DFT results

| formula | system | theory | remark | result |
|---|---|---|---|---|
| clean TiC(100) | reaction [C4H9S]* + Ru(tmm)(CO)3 → [C4H9S]Ru(tmm)(CO)2* + CO (Ru(tmm)(CO)3 = tricarbonyl(trimethylenemethane)ruthenium) at a full inhibitor layer of butanethiol (bound by BuSH → C4H9S* + H*; 2.5 per nm²), 1.21 nm² cell, gas at 10 Pa | transition-state theory on optB88-vdW//r2SCAN+rVV10 | not checked against measurements; a spectator ligand has slipped on or left its metal; from a constrained structure, not a true saddle; with estimated vibrations | log10 of the net rate per site in s⁻¹, ignoring competing reactions (150 °C) -15.0; log10 of the net rate per site in s⁻¹, ignoring competing reactions (250 °C) -12.7; log10 of the net rate per site in s⁻¹, ignoring competing reactions (350 °C) -11.1 |
| clean TiN(100) | reaction Mo(CO)6 → Mo(CO)5* + CO* at a full inhibitor layer of aniline (bound by aniline → C6H6N* + ½ H2; 4.5 per nm²), 1.78 nm² cell, gas at 10 Pa | transition-state theory on optB88-vdW//r2SCAN+rVV10 | not checked against measurements; from a constrained structure, not a true saddle; the final products' energy is unknown; the inhibitors move aside, over an unknown barrier; with estimated vibrations | log10 of the net rate per site in s⁻¹, ignoring competing reactions (150 °C) -47.7; log10 of the net rate per site in s⁻¹, ignoring competing reactions (250 °C) -39.0; log10 of the net rate per site in s⁻¹, ignoring competing reactions (350 °C) -33.0 |
| clean, unfunctionalized surface of amorphous HfO2 | reaction [C6H6N]* + Ru(tmm)(CO)3 → [C6H6N]Ru(tmm)(CO)2* + CO (Ru(tmm)(CO)3 = tricarbonyl(trimethylenemethane)ruthenium) at a full inhibitor layer of aniline (bound by aniline → C6H6N* + H*; 1.7 per nm²), 1.19 nm² cell, gas at 10 Pa | transition-state theory on optB88-vdW//r2SCAN+rVV10 | not checked against measurements; an unconfirmed saddle; one patch of a glass that a learned potential made; with estimated vibrations | log10 of the net rate per site in s⁻¹, ignoring competing reactions (150 °C) -16.2; log10 of the net rate per site in s⁻¹, ignoring competing reactions (250 °C) -13.3; log10 of the net rate per site in s⁻¹, ignoring competing reactions (350 °C) -11.3 |
| amorphous SiO2 surface bearing 4.1 OH groups per nm² | reaction O-[C5H10F3Si]* + MoO2Cl2 → O-MoOCl2(O[C5H10F3Si])* at a full inhibitor layer of (dimethylamino)dimethyl(3,3,3-trifluoropropyl)silane (bound by SiMe2(C2H4CF3)(NMe2) + H* → SiC5H10F3* + C2H7N; 2.1 per nm²), less one molecule per cell,, 1.45 nm² cell, gas at 10 Pa | transition-state theory on r2SCAN+rVV10 | not checked against measurements; one patch of a glass that a learned potential made; the product can fall back, so it assumes a further step that takes 1 s; the slab has a lower form; with estimated vibrations | log10 of the net rate per site in s⁻¹, ignoring competing reactions (250 °C) -10.4; log10 of the net rate per site in s⁻¹, ignoring competing reactions (400 °C) -10.3; log10 of the net rate per site in s⁻¹, ignoring competing reactions (550 °C) -11.1 |
| bare Cu(111) surface | reaction Ru(tmm)(CO)3 → Ru(tmm)(CO)2* + CO* (Ru(tmm)(CO)3 = tricarbonyl(trimethylenemethane)ruthenium) at a full inhibitor layer of thiophene (bound by thiophene → C4H3S* + ½ H2; 4.7 per nm²), less one molecule per cell,, 1.48 nm² cell, gas at 10 Pa | transition-state theory on rev-vdW-DF2//r2SCAN+rVV10 | not checked against measurements; from a constrained structure, not a true saddle; the inhibitors move aside, over an unknown barrier; with estimated vibrations | log10 of the net rate per site in s⁻¹, ignoring competing reactions (150 °C) -23.0; log10 of the net rate per site in s⁻¹, ignoring competing reactions (250 °C) -18.8; log10 of the net rate per site in s⁻¹, ignoring competing reactions (350 °C) -15.9 |
| bare W(110) surface | reaction [C4H9S]* + SiH3(NiPr2) → NiPr2* + [C4H9S]SiH3 (SiH3(NiPr2) = (diisopropylamino)silane) at a full inhibitor layer of butanethiol (bound by BuSH → C4H9S* + ½ H2; 6.1 per nm²), less one molecule per cell,, 1.48 nm² cell, gas at 10 Pa | transition-state theory on optB88-vdW//r2SCAN+rVV10 | not checked against measurements; from a constrained structure, not a true saddle; the final products' energy is unknown; the reference layer relaxed to a lower form; with estimated vibrations | log10 of the net rate per site in s⁻¹, ignoring competing reactions (150 °C) -33.5; log10 of the net rate per site in s⁻¹, ignoring competing reactions (250 °C) -27.5; log10 of the net rate per site in s⁻¹, ignoring competing reactions (350 °C) -23.3 |
| bare Ru(0001) surface | reaction [C8H17S]* + HfCp(NMe2)3 → NMe2* + [C8H17S]Hf(C5H5)(NMe2)2 (HfCp(NMe2)3 = (cyclopentadienyl)tris(dimethylamido)hafnium) at a full inhibitor layer of 1-octanethiol (bound by OctSH → C8H17S* + ½ H2; 5.7 per nm²), 1.57 nm² cell, gas at 10 Pa | transition-state theory on r2SCAN+rVV10 | not checked against measurements; from a constrained structure, not a true saddle; the final products' energy is unknown; with estimated vibrations | log10 of the net rate per site in s⁻¹, ignoring competing reactions (150 °C) -113.8; log10 of the net rate per site in s⁻¹, ignoring competing reactions (250 °C) -93.4; log10 of the net rate per site in s⁻¹, ignoring competing reactions (350 °C) -79.5 |
| amorphous Al2O3 surface bearing 7.2 OH groups per nm² | reaction O-[C8H11O2Si]* + MoCl5 → O-MoCl4* + [C8H11O2Si]Cl at a full inhibitor layer of trimethoxy(phenyl)silane (bound by SiPh(OMe)3 + H* → SiC8H11O2* + CH4O; 1.8 per nm²), less one molecule per cell,, 1.11 nm² cell, gas at 10 Pa | transition-state theory on HSE06-D3(BJ)//r2SCAN+rVV10 | not checked against measurements; an unconfirmed saddle; one patch of a glass that a learned potential made; the slab has a lower form; with estimated vibrations | log10 of the net rate per site in s⁻¹, ignoring competing reactions (250 °C) 0.1; log10 of the net rate per site in s⁻¹, ignoring competing reactions (400 °C) 2.1; log10 of the net rate per site in s⁻¹, ignoring competing reactions (550 °C) 1.6 |